1. hexagonal InO3Y [P63cm, hexagonal], substitutional Nb impurity at the In site, site fraction 1/6: SevenNet-0 (machine-learned potential) substitution energy E_sub -1.51 eV
2. CoTe [P4/nmm], Br substituting for Te, 1 in 16: HSE06 DOS near EF (about ±0.4 eV) 0.532 states/eV per atom
3. trigonal Al4Ga4Se5Te3 [P3m1, trigonal], neutral Te-site vacancy (site 1 of 3), 48-atom supercell, elemental reference states: HSE06+D3(BJ) (remark: doubtful: it includes the strain energy of another functional's geometry) formation energy E_f 2.45 eV
4. trigonal MoN3NbZr [P-3m1, trigonal], substitutional Sn impurity at the Mo site, site fraction 1/8: PBEsol DOS near EF (about ±0.4 eV) 0.388 states/eV per atom